Calculated properties

Mg3MnO4 [I4/mmm] was studied in r2SCAN+U, where its shear modulus μ equals 111 GPa and its Young's modulus equals 271 GPa.